Calculated properties

[GFN1-xTB (tight binding)] ordered WS0.75Se1.25 (P3m1), (0001) biaxial strain, ε = +1%: mean atomic volume = 18.3 Å3/atom